DFT results

| compound | system | method | remark | Ru 3d5/2 core-electron binding energy (CEBE) from E_F on a scale anchored to one measured line [eV] | Ru 3d5/2 BE shift from the substrate signal [eV] |
|---|---|---|---|---|---|
| adsorbate-free Ru (0001) facet | surface Ru atom (bonded to 9 Ru, and to I of the adsorbate; level with the adsorbate-free surface's top heavy atom; one of 3 alike) beside reacted HI (split into I (on Ru) and H (on Ru)), coverage 0.99 per nm² | RPBE ΔSCF on r2SCAN+rVV10 geometries | its lab check passed, but had no case like this; other products may be lower | 279.71 | -0.28 |